First-principles data

near-interface Si dangling bond with two C and one N back-bonds at nitrided SiO2 on 4H-SiC(11-20), 0.6 Å into the 4H-SiC from interface 1, total charge 0, reaction: Si• + H2O → Si-OH + H / r²SCAN (remark: one path at one site in one model; an end point may not be fully relaxed; more than one step, with one saddle converged; the path dips below its end; only H's modes are counted; not checked against measurements) / zero-point correction to the forward barrier (with hydrogen) -0.195 eV / zero-point correction to the forward barrier (with deuterium) -0.138 eV / zero-point correction to the reverse barrier (with hydrogen) 0.017 eV / zero-point correction to the reverse barrier (with deuterium) 0.012 eV / zero-point correction to the reaction energy (with hydrogen) -0.211 eV / zero-point correction to the reaction energy (with deuterium) -0.150 eV